DFT results

ωB97X-D3(BJ) gives gaseous As(OH)3 (name: trihydroxyarsine) a shortest As–O bond length (central atom to ligand) of 1.770 Å, a longest As(center)–O(ligand) distance of 1.793 Å, a minimum bond angle θ(O–As–O) of 92 ° and a maximum O-As-O angle of 101 °.

r2SCAN+rVV10 gives Ru(EtCp)2 adsorbed on bare RuAl(110) (non-dissociative adsorption, θ = 1.00 nm⁻²) (remark: partly dissociated, with a bond stretched by over 18%; at best metastable, as a reacted form is lower in r2SCAN+rVV10) a net atoms-in-molecules (Bader) charge on the adsorbate of -1.16 e and a ΔΦ of -1.65 eV.

r2SCAN-D4/SMD//B3LYP-D4 predicts that aqueous-phase scission of the tantalum–oxygen bond in TaO(OH)2-OTaO(OH)2 (a molecular model for Ta2O5) by H2O2 (whose oxygen–oxygen bond stays intact) (explicit solvation by 3 extra H2O, etchant conc. 1 M, alternate mechanism to the lowest found, via initial addition of the new ligand to the metal) (remark: this method missed its lab check; the metal has fewer neighbors than in many solids, so may react far more easily than its film; the metal may hold too few waters; ωB97M-V's barriers on metals are below measured ones; forms with a further bridge, which can be much lower, were left out) has a Gibbs energy of activation at 25 °C taken as the largest increase from the reactants or any preceding minimum of 64.8 kJ mol⁻¹.

HSE gives Mg-doped wurtzite ZnO with Mg on 25% of cation sites (unstressed single-domain crystal, disorder represented by a single Zn36Mg12O48 quasirandom cell) (remark: not checked against measurements) a piezoelectric tensor element e33 of 1.27 C m⁻², a piezoelectric tensor element e31 of -0.58 C m⁻², a piezoelectric tensor element e15 of -0.43 C m⁻² and a clamped-film piezoelectric coefficient e31,f of -1.21 C m⁻².

RPBE//rev-vdW-DF2 predicts that CCCC on Al/Sc-terminated Al3Sc(111) (remark: the same calculation in rev-vdW-DF2 missed its lab check) has an E_form using CH4 gas and H2 gas as references of 8.10 eV.

r2SCAN+rVV10 predicts that an unsupported (011) nanosheet comprising 8 cationic layers of orthorhombic Pca21-Hf0.5Zr0.5O2 (polarization along the c axis, alternating Hf/Zr layers, per 37 Å² surface cell: 4 adsorbed H2O per side, 1 H⁺ moved from the positive to the negative side) (remark: not checked against measurements; some molecules are loosely bound and turn easily; sensitive to the arrangement of H; the k-mesh can miss a band edge) has an electron affinity χ of the positively poled surface, referenced to the bulk conduction band minimum of 2.53 eV and an E_vac − E_CBM(bulk) at the negative polar face of 1.27 eV.

r2SCAN-D4//ωB97X-D3(BJ) gives the gas-phase dissociative ionization e⁻ + Ge(allyl)2 → Ge(allyl) + allyl⁺ + 2 e⁻ (remark: not checked against measurements) a thermodynamic threshold energy at 0 K of 10.08 eV.

r2SCAN+rVV10 predicts that antipolar orthorhombic (Pbca) Hf0.5Zr0.5O2 with Sr on 6.25% of the cation sites and compensating vacancies on 3.12% of the O sites (stress-free, one quasi-random Hf15Zr15Sr2O62 cell) has a V per cation of 33.78 Å3.